Computed values

- Ba₂Pd₄Sn₃Bi in P4̄m2, tetragonal, Cd on the Sn site (CdSn) (4-fold site), 1 of 9 replaced: r²SCAN density of states within about 0.4 eV of the Fermi level 0.488 states/eV per atom
- WMoIr₃Co₃ in P6̄m2, hexagonal: OFR2 density of states within about 0.4 eV of the Fermi level 0.691 states/eV per atom, spin polarisation near the Fermi level 5.88 %, largest spin moment on one atom 0.780 μB